DFT results

Task: estimate the r2SCAN on HSE06 geometries result for a nearest-neighbor H$_{i}$–Vac$_{Si}$ pair in 3C-silicon carbide (3C polytype, charge -1, spin 1, about C3v symmetry, nucleus: Si with 4 C at 1.88 to 1.89 Å, 4.65 Å from the atom with the most spin, mean of 6 alike) (remark: the isotropic part lacks core polarization).
Answer: ²⁹Si Fermi contact term -1.76 MHz and axial component b of the ²⁹Si hyperfine tensor (A∥ = a + 2b) -0.46 MHz

Task: estimate the rev-vdW-DF2//r2SCAN+rVV10 result for the reaction O-H* + RuO4 → O* and (RuO4·H)* on O-covered TiN(111) (1 ML O in the sites the next N layer would occupy), 1/3 of the O carrying H (0.93 nm² supercell) (remark: r2SCAN+rVV10 missed its lab check on barriers).
Answer: saddle-point energy relative to the isolated reactants -2.67 eV

Q: What does transition-state theory on ωB97M-V//r2SCAN+rVV10 give for aniline adsorbed on a-Al$_{2}$O$_{3}$ with an OH site density of 7.2 sites/nm² (1.11 nm² supercell) (remark: not checked against measurements; one patch of a glass that a learned potential made; the slab has a lower form)?
A: The Arrhenius activation energy of molecular desorption at 250 °C is 1.41 eV, the lg(k$_{des}$/s⁻¹), molecular desorption, T = 150 °C is 1.2, the lg(k$_{des}$/s⁻¹), molecular desorption, T = 250 °C is 4.5, the lg(k$_{des}$/s⁻¹), molecular desorption, T = 350 °C is 6.6 and the lg(k$_{des}$/s⁻¹), molecular desorption, T = 450 °C is 8.2.

Q: What does r2SCAN+rVV10 give for P21/c Hf$_{0.5}$Zr$_{0.5}$O$_{2}$ with 3.12% of the cations replaced by Ba, charge-balanced by O vacancies at 1.56% site concentration (epitaxially strained to the (111) plane of the polar phase at -1% biaxial strain, in its own lowest-energy orientation, single Zr$_{16}$Hf$_{15}$BaO$_{63}$ SQS) (remark: the monoclinic phase is strongly distorted)?
A: The Bader charge of Ba (average) is 1.54 e, the Bader charge of Hf (average) is 2.72 e, the Bader charge of Zr (average) is 2.69 e and the Bader charge of O (average) is -1.35 e.

Q: What does HSE06 on r2SCAN geometries give for a Ga atom (bonded to 4 O at 1.79 to 1.94 Å) in amorphous In-Ga-Zn oxide (In:Ga:Zn = 3:2:1) (defect-free, quenched sample 2) (remark: such values missed their lab check; a learned potential made the glass)?
A: The C_Q(⁷¹Ga) is 24.6 MHz.

Task: estimate the r2SCAN on r2SCAN+rVV10 geometries result for a C atom (bonded to H and 2 C, and to Ru of the surface) of intact adsorbed hexafluoroacetylacetone (enol) on clean RuAl(110) surface (at a coverage of 1.00/nm²).
Answer: C Bader charge (ground state) -0.13 e, final-state Bader charge of C, including the core-hole charge -1.15 e and extra electrons in the adsorbate's Bader volumes with the core hole relative to the ground state (overestimate of charge transfer) 0.82

Q: What does PBEsol (partly with r2SCAN force constants) + T-matrix and Boltzmann transport give for Co on Al's site in zinc-blende AlAs (space group F-43m) (charge -1, 3 unpaired electrons, no free-carrier scattering, 1e20 defects/cm³) (remark: the same calculation in r2SCAN missed its lab check on dopants that give free carriers; the defect's scattering is probably a little low; leaves out scattering by the defect's spin or reorientation)?
A: The κ$_{L}$ reduction at 300 K is 28 % and the additional thermal resistivity at 300 K is 5.4 m K/kW.

Q: What does optB88-vdW//rev-vdW-DF2 give for B–F bond cleavage in adsorbed BF on Mo(111), leaving B* and F* (remark: the same calculation in rev-vdW-DF2 missed its lab check)?
A: The activation energy from the adsorbed reactant is 0.67 eV.

Task: estimate the r2SCAN+rVV10 on rev-vdW-DF2 geometries result for an ordered monolayer of the phosphonic acid C18H39O3P (R-PO(OH)2 → RPO3H* + ½ H2, R = octadecyl) on Au(111) (clean surface) (remark: this kind of calculation missed its lab check; without the herringbone reconstruction).
Answer: surface density that minimises the energy per adsorbed molecule (3.43, 3.92 and 4.58 compared) 4.58 molecules/nm²

Task: estimate the r2SCAN+rVV10 result for the ligand transfer O* + Hhfac → O-H* + hfac*, which hands hfac to a top W atom (originally bonded to 5 O) on bare m-WO$_{3}$(001) surface (1.08 nm² surface cell).
Answer: ZPE correction to E$_{ads}$ before reaction 0.01 eV

Q: What does r2SCAN+rVV10 give for tBuOH adsorbed on bare Ru(0001) (coverage 0.99 per nm², intact)?
A: The surface deformation energy is 0.04 eV, the E(adsorbate in adsorbed geometry) − E(relaxed free adsorbate) is 0.05 eV, the adsorbate-surface interaction energy E$_{int}$ at the adsorbed geometry is -1.19 eV and the nonlocal dispersion contribution to the adsorption energy is -0.47 eV.

Task: estimate the HSE06 result for Cl on O's site in amorphous In-Ga-Zn oxide (In:Ga:Zn = 1:1:2) (remark: a learned potential made the glass; not checked against measurements).
Answer: RMS deviation of the O vacancy filling reaction energy from its site average (source ½Cl$_{2}$, q = +2 unfilled and +1 filled, electron chemical potential at the CBM) 0.68 eV

Task: estimate the r2SCAN result for Ge-doped, O-deficient polar orthorhombic Pca2_1 Hf$_{0.5}$Zr$_{0.5}$O$_{2}$ with Ge on 6.25% of cation sites and uncompensated vacancies on 3.12% of O sites (stress-free, one Hf$_{15}$Zr$_{15}$Ge$_{2}$O$_{62}$ SQS, monodomain, 1 = long axis, 3 = polarization direction with fluorite as the nonpolar reference) (remark: not checked against measurements).
Answer: elastic tensor component C$_{44}$ 83 GPa, elastic tensor component C$_{55}$ 75 GPa and elastic tensor component C$_{66}$ 102 GPa

Q: What does HISS give for a Ga dangling bond (backed by three As) with added F near the interface of Al2O3 on In0.5Ga0.5As(110) (0.8 Å into the In0.5Ga0.5As from interface 2, the lower (110) face of In0.5Ga0.5As against Al2O3) (remark: one site in one model; the site was built around H, so may be tight; a lower structure may be missing; a nearby site is lower; a lower state of another sort isn't counted; not checked against measurements)?
A: The ΔE(passivation) with F$_{2}$ molecules as the source or sink of atoms, for ε$_{F}$ at midgap in In$_{0.5}$Ga$_{0.5}$As (negative values exothermic) is -3.72 eV and the passivation reaction energy (negative if exothermic) from HF, releasing 1/2 H2 (Fermi level at mid-gap of In0.5Ga0.5As) is -0.68 eV.

Task: estimate the PBEsol result for anatase-phase TiO$_{2}$ in which zirconium replaces 4 of the titanium atoms in 8 formula units (SG P21, 1 SQS cell, unstressed, ideal-anatase axes a ≤ b, 1 domain, 0 K, const. strain) (remark: the same calculation in r2SCAN+rVV10 missed its lab check; functionals disagree on how polar it is; the cell is polar, so this may be a frozen ferroelectric's response).
Answer: smallest principal value of the zero-frequency dielectric tensor 18.8, second-largest principal static dielectric constant 36.5 and static relative permittivity ε$_{r}$ (maximum principal value) 62.4

Task: estimate the LAK result for hexagonal yttrium gold silicide (YAuSi) (space group P6$_{3}$/mmc) (crystal structure from r2SCAN).
Answer: areal ballistic conductance for transport normal to the (0001) plane 0.327 ×10¹⁵ S/m², areal ballistic conductance for transport normal to the (10-10) plane 0.332 ×10¹⁵ S/m², areal ballistic conductance for transport normal to the (11-20) plane 0.328 ×10¹⁵ S/m² and areal ballistic conductance for transport normal to the (10-11) plane 0.334 ×10¹⁵ S/m²

Q: What does r2SCAN-D4/SMD//B3LYP-D4 with no outer waters give for the aqueous equilibrium [Ga(H2O)6]³⁺ + C6H5O7³⁻ ⇌ [Ga(C6H5O7)(H2O)3] + 3 H2O (ligand, in any protonation state: citrate) (remark: the same calculation in ωB97M-V/SMD missed its lab check; the method's mean absolute error on like measurements is 8.8 log units)?
A: The log10 K$_{assoc}$ at T = 25 °C is 36.6.

Q: What does G0W0 from r2SCAN + r2SCAN relaxation energies give for a Br$_{O}$ center in anatase (titania) (remark: an unsure finite-size correction; the host's gap is unsure; not converged with the cell's size; not checked against measurements)?
A: The (7+/5+) defect level above the top of the valence band is 0.60 eV.

Task: estimate the r2SCAN result for Ti substituting for Si at the (113) twin boundary in C54 TiSi$_{2}$ (solute coverage 2.79 nm⁻², axes a < b < c).
Answer: minimum Ti-Si internuclear distance 2.68 Å, minimum Ti-Ti distance 2.79 Å, Bader partial charge on the Ti solute 1.12 e and GB expansion along the plane normal, referenced to the clean GB 0.11 Å

Task: estimate the RPBE result for interfacial Cu in the Mo(110)/Ti-TiN(111) coincidence interface (Ti-terminated TiN) (1 solute per 0.98 nm², 14:13 surface unit cell match, twist angle 0.8°, TiN strain 0.2% and -2.7%) (remark: the same calculation in r2SCAN missed its lab check; an idealized interface, with no sites tried inside the TiN).
Answer: solute-induced change in the work of separation per solute atom in the Rice-Wang model, solute on the Mo side after fracture (negative = embrittling) -0.52 eV

Q: What does HSE06 on r2SCAN geometries give for a Zn atom (neighbours O at 1.98, 1.99, 2.02 and 2.09 Å; H at 1.77 Å; nearest metal In at 2.97 Å; 1.77 Å from the defect) at interstitial H (charge 0; as H on metal; nearest metals Zn at 1.8 Å, Ga at 2.1 Å, Ga at 2.4 Å, Ga at 2.6 Å and Ga at 3.3 Å) in amorphous InGaZnO4 (cooled at 3 K/ps) (remark: a learned potential made the glass; the structure isn't a minimum in HSE06; the isotropic part lacks core polarization; this form is never the stable one in HSE06)?
A: The ⁶⁷Zn isotropic hyperfine parameter A$_{iso}$ is -33.8 MHz, the principal ⁶⁷Zn hyperfine coupling constant of smallest magnitude is -18.4 MHz, the intermediate-magnitude principal component of the zinc-67 hyperfine interaction is -39.7 MHz and the zinc-67 principal hyperfine parameter A of largest magnitude is -43.3 MHz.

Task: estimate the r2SCAN result for an O vacancy filled by one H in amorphous In-Ga-Zn oxide, In:Ga:Zn atomic ratio 2:1:3 (-1 charge state, H–In bond length 1.79 Å, shortest H···O distance 2.84 Å) (remark: a learned potential made the glass; this method's wavenumbers just missed their lab check).
Answer: ω$_{max}$ of H (harmonic) 1515 cm^-1 and Q$_{B}$(H) -0.45 e

Task: estimate the r2SCAN result for an In atom (bonded to 5 O; 3.51 Å from the defect) at an O vacancy holding one H (charge -1; as H on metal; the missing O was bonded to 3 In; nearest metals Ga at 1.6 Å, In at 2.1 Å, In at 2.1 Å, In at 2.2 Å and In at 3.9 Å) in amorphous In-Ga-Zn oxide (In:Ga:Zn = 10:1:1) (remark: not checked against measurements; a learned potential made the glass; it may ionize in a larger cell; metals trap two of the electrons, and in HSE06 such forms are almost never as stable as charge +1; without the cell's charged background, about 0.2 eV higher per unit of positive charge; with the core hole its sign may differ).
Answer: initial-state indium 1s core-electron binding energy minus its mean value in the film without defects 0.32 eV and initial-state chemical shift of the In 1s XPS binding energy from the same atom's defect-free value 0.01 eV

Q: What does scalar-relativistic MP2 give for an isolated pair of neutral Mg atoms (lowest electronic state found, relative to the separate atoms) (remark: not checked against measurements)?
A: The pair potential V(r) at r = 2.4 Å is 1.168 eV, the pair potential V(r) at r = 2.6 Å is 0.641 eV, the pair potential V(r) at r = 2.8 Å is 0.331 eV, the pair potential V(r) at r = 3 Å is 0.153 eV and the pair potential V(r) at r = 3.25 Å is 0.038 eV.

Task: estimate the r2SCAN-D4//ωB97X-D3(BJ) result for the gas-phase dissociative electron attachment e⁻ + InH(NMe2) → InH + NMe2⁻ (remark: not checked against measurements).
Answer: minimum energy thermochemically required for the reaction at 0 K 0.69 eV

Task: estimate the B2GP-PLYP-D3(BJ)//ωB97X-D3(BJ) result for the polar dissociation of an isolated Co(CO)$_{2}$(NO)(N$_{2}$) molecule to Co(CO)$_{2}$(NO)⁻ and N$_{2}$⁺ by electron impact (remark: not checked against measurements).
Answer: minimum energy thermochemically required for the reaction at 0 K 14.58 eV

Q: What does ωB97M-V/SMD//B3LYP-D4 give for HBr-induced splitting of In(OH)$_{2}$(H$_{2}$O)-OIn(OH)$_{2}$(H$_{2}$O) (In$_{2}$O$_{3}$ model cluster) at its In–O bond under aqueous conditions (3 additional explicit water molecules, 1 M preassociated etchant, incoming ligand binds to the metal first) (remark: this method missed its lab check; the change with temperature is unreliable; a structure keeps a stray imaginary mode; the metal has fewer neighbors than in many solids, so may react far more easily than its film; the metal may hold too few waters; ωB97M-V's barriers on metals are below measured ones; forms with a further bridge, which can be much lower, were left out)?
A: The Gibbs energy of activation at 80 °C taken as the largest increase from the reactants or any preceding minimum is 36.1 kJ/mol and the log10 of the per-bond transition state theory rate in s⁻¹ at 80 °C with 1 M preformed etchant complex is 7.5.

Task: estimate the PBEsol result for anatase TiO2 with 1 Hf for Ti in 8 formula units ((001) film at +2% biaxial strain, space group P2, the ideal anatase cell's axes a ≤ b, single domain at 0 K and fixed strain) (remark: the same calculation in r2SCAN+rVV10 missed its lab check; the cell is polar, so this may be a frozen ferroelectric's response).
Answer: smallest principal value of the zero-frequency dielectric tensor 29.7, second-largest principal static dielectric constant 88.6 and static relative permittivity ε$_{r}$ (maximum principal value) 108

Task: estimate the PBEsol result for diffusion of interstitial arsenic in tetragonal zirconium orthosilicate (space group I4$_{1}$/amd) (path: the lowest for long-range travel along one line, charge -1) (remark: a rival form or path lies close; not checked against measurements).
Answer: activation volume for migration (positive when the barrier increases with pressure) 1.6 Å3, strain derivative of the migration barrier for biaxial strain in the (001) plane (tensile positive) -51 meV/% and slope of the hopping barrier versus tensile strain for uniaxial loading along [100] -24 meV/%

Q: What does binary-encounter-Bethe (BEB) theory on Hartree-Fock orbitals with an ωB97M-V threshold give for gaseous SiMe2Br2 (name: dibromodimethylsilane) (remark: not checked against measurements)?
A: The total EI cross section (12 eV) is 0.483 Å², the total EI cross section (15 eV) is 2.46 Å², the total EI cross section (20 eV) is 6.47 Å², the total EI cross section (30 eV) is 11.8 Å², the total EI cross section (50 eV) is 15.7 Å² and the total EI cross section (70 eV) is 16.2 Å².

Q: What does rev-vdW-DF2//r2SCAN+rVV10 give for (benzene)(1,3-cyclohexadiene)ruthenium adsorbed on a full inhibitor layer of (dimethylamino)trimethylsilane (bound by SiMe3(NMe2) + H* → SiC3H9* + C2H7N; 2.8 per nm²) on amorphous SiO2 with 4.1 OH per nm² (1.45 nm² cell) (remark: not checked against measurements; one patch of a glass that a learned potential made; the slab has a lower form)?
A: The energy of molecular adsorption, with negative values meaning bound is -0.55 eV.

Task: estimate the HSE06-D3(BJ)//r2SCAN+rVV10 result for the ligand transfer O* + SF4 → O-SF3* + F*, which hands F to a top Co atom (originally bonded to 5 O) on clean CoO(100) surface (1.42 nm² surface cell) (remark: not checked against measurements; a higher saddle may lie on the way; a surface atom is also pulled from its site).
Answer: ΔE‡ relative to the adsorbed state 1.44 eV